Computed values

- YHfZn4 (P4/mmm): r2SCAN cell volume per atom 18 Å3/atom
- Y2LuAlO (P4/mmm): PBEsol cell volume per atom 20 Å3/atom
- ZrRhNiGa (F-43m): PBEsol cell volume per atom 15 Å3/atom
- orthorhombic La2P (Pnnm, No. 58): HSE12s cell volume per atom 34 Å3/atom
- trigonal ordered Sn0.75Si0.25O2 (P3, No. 143): r2SCAN cell volume per atom 22 Å3/atom
- Cr3Si-type Mo3Sn: HSE06 cell volume per atom 16 Å3/atom
- tetragonal Sc2CdSi2 (P4/mbm, No. 127): LDA cell volume per atom 17 Å3/atom
- orthorhombic Pt5Ag (Cmmm, No. 65): HSE06 cell volume per atom 15 Å3/atom
- tetragonal Ga4GeSb2Te (I-42m, No. 121): r2SCAN cell volume per atom 28 Å3/atom
- hexagonal W2GaC (P63/mmc, No. 194): HSE06 cell volume per atom 13 Å3/atom
- monoclinic Sr2Ca2Mg2Sb2AsP (Cm, No. 8): r2SCAN cell volume per atom 29 Å3/atom
- orthorhombic ordered HgBr1.5I0.5 (Pmm2, No. 25): HSE06+D3(BJ) cell volume per atom 34 Å3/atom